| compound | symmetry | method | G_VRH [GPa] | Hill-averaged Young's modulus [GPa] | highest Gamma-point phonon wavenumber of the calculated cell [cm-1] | alloy formation enthalpy from the Cm parent compounds Ga6PAs2Sb3 and Al6PAs2Sb3 [meV per atom] | ν (Hill average) | hardness (Vickers, empirical estimate) [GPa] |
|---|---|---|---|---|---|---|---|---|
| monoclinic Al3Ga3PAs2Sb3 | Cm | MACE-MPA-0 (machine-learned potential) | 29.03 | 74.58 | 402.6 | 10.89 | 0.284 | 4.384 |